Simulation summary

Calculations on neutral indium on the arsenic site (In_As) in zinc-blende InAs (F-43m) (arsenic-rich, 32 atoms/cell) with r²SCAN (remark: doubtful: it includes the strain energy of another functional's geometry) yield an E_form of 3.08 eV.